| formula | symmetry | functional | result |
|---|---|---|---|
| ordered LaSb0.75As0.25 | Cmmm | r2SCAN+rVV10 | imaginary part of the dielectric constant due to interband transitions at 3 eV 11; imaginary part of the dielectric constant due to interband transitions at 5 eV 9.3 |
| CaGdNi2P2 | P6_3/mmc | r2SCAN | imaginary part of the dielectric constant due to interband transitions at 0.5 eV 27; imaginary part of the dielectric constant due to interband transitions at 0.75 eV 30; imaginary part of the dielectric constant due to interband transitions at 1 eV 19; imaginary part of the dielectric constant due to interband transitions at 1.25 eV 13; imaginary part of the dielectric constant due to interband transitions at 1.5 eV 9.9; imaginary part of the dielectric constant due to interband transitions at 2 eV 12 |
| Sr3Ag3Zn8 | Immm | r2SCAN | imaginary part of the dielectric constant due to interband transitions at 0.5 eV 96; imaginary part of the dielectric constant due to interband transitions at 0.75 eV 53; imaginary part of the dielectric constant due to interband transitions at 1 eV 45; imaginary part of the dielectric constant due to interband transitions at 1.25 eV 35; imaginary part of the dielectric constant due to interband transitions at 1.5 eV 27; imaginary part of the dielectric constant due to interband transitions at 2 eV 13 |
| ordered Hf0.5Ti0.5Pd2Zn | P4/mmm | r2SCAN | imaginary part of the dielectric constant due to interband transitions at 0.5 eV 81; imaginary part of the dielectric constant due to interband transitions at 0.75 eV 57; imaginary part of the dielectric constant due to interband transitions at 1 eV 25; imaginary part of the dielectric constant due to interband transitions at 1.25 eV 13; imaginary part of the dielectric constant due to interband transitions at 1.5 eV 12; imaginary part of the dielectric constant due to interband transitions at 2 eV 12 |
| Ba3Pt2Sn4 | C2/m | r2SCAN | imaginary part of the dielectric constant due to interband transitions at 0.5 eV 25; imaginary part of the dielectric constant due to interband transitions at 0.75 eV 22; imaginary part of the dielectric constant due to interband transitions at 1 eV 15; imaginary part of the dielectric constant due to interband transitions at 1.25 eV 16; imaginary part of the dielectric constant due to interband transitions at 1.5 eV 18; imaginary part of the dielectric constant due to interband transitions at 2 eV 9.0 |
| Mg3Ag13 | P4mm | r2SCAN | imaginary part of the dielectric constant due to interband transitions at 3 eV 4.7; imaginary part of the dielectric constant due to interband transitions at 5 eV 3.6 |
| Sr2IrPdIn4 | Amm2 | r2SCAN | imaginary part of the dielectric constant due to interband transitions at 0.5 eV 58; imaginary part of the dielectric constant due to interband transitions at 0.75 eV 37; imaginary part of the dielectric constant due to interband transitions at 1 eV 22; imaginary part of the dielectric constant due to interband transitions at 1.25 eV 27; imaginary part of the dielectric constant due to interband transitions at 1.5 eV 20; imaginary part of the dielectric constant due to interband transitions at 2 eV 13 |
| ZrMnNi6 | P4/mmm | r2SCAN | imaginary part of the dielectric constant due to interband transitions at 0.5 eV 32; imaginary part of the dielectric constant due to interband transitions at 0.75 eV 34; imaginary part of the dielectric constant due to interband transitions at 1 eV 44; imaginary part of the dielectric constant due to interband transitions at 1.25 eV 43; imaginary part of the dielectric constant due to interband transitions at 1.5 eV 36; imaginary part of the dielectric constant due to interband transitions at 2 eV 33 |